[HSE06 ΔSCF on r2SCAN geometries] rutile GeO2, Ga-for-Ge substitution adjacent to an As-for-Ge substitution, charge 0, atom: O with 1 As at 1.80 Å, 1 Ge at 1.92 Å and 1 Ga at 1.97 Å, 1.8 Å from the defect (remark: such values missed their lab check): O 1s core-level shift relative to the perfect crystal = 0.05 eV
[RPBE//r2SCAN+rVV10] Br-covered Rh(111) at a coverage of 5.4 Br atoms/nm², starting from the clean surface, reaction 1/2 Br2(g) → Br(surface), 0.75 nm² supercell (remark: r2SCAN+rVV10 missed its lab check; r2SCAN+rVV10's magnetism here may be an artefact): mean reaction energy between zero coverage and this coverage = -1.49 eV, interval-averaged reaction energy (coverage from 4.0/nm² to the current coverage) = -1.31 eV
[LAK on r2SCAN geometries] amorphous indium gallium zinc oxide with an atomic ratio of In:Ga:Zn = 2:1:1, Ga atom (with a share of the trapped electrons; neighbours O at 1.86, 1.91 and 1.91 Å; nearest metal Ga at 2.41 Å; 1.0 Å from the defect) at an O vacancy with one H 2.2 Å away (charge -1; as H on metal; the missing O was bonded to 1 In and 2 Ga; the metals nearest to the vacant site are Ga at 1.0 Å, Ga at 1.8 Å, In at 2.7 Å, In at 3.0 Å and Zn at 3.4 Å) (remark: such values missed their lab check; a learned potential made the glass; metals trap two of the electrons, and in HSE06 such forms are almost never as stable as charge +1; the sign means little, as η is near 1): ⁷¹Ga quadrupole coupling constant (C_Q) = -27.8 MHz, electric-field-gradient (EFG) asymmetry η = 0.96
[LAK on r2SCAN geometries] amorphous indium gallium zinc oxide with an atomic ratio of In:Ga:Zn = 2:3:1, O atom (neighbours Ga at 1.91 Å (which has 4 O), In at 2.10 Å (5 O), In at 2.17 Å (6 O), Zn at 2.19 Å (5 O); 2.64 Å from the defect) at an O vacancy holding one H (charge -1; as H on metal; the missing O was bonded to 1 In, 2 Ga and 1 Zn; nearest metals Ga at 1.6 Å, Ga at 1.8 Å, Zn at 2.5 Å, In at 2.8 Å and Ga at 3.3 Å) (remark: such values missed their lab check; a learned potential made the glass; metals trap two of the electrons, and in HSE06 such forms are almost never as stable as charge +1): ¹⁷O NMR quadrupolar coupling parameter C_Q = 2.86 MHz, electric-field-gradient (EFG) asymmetry η = 0.43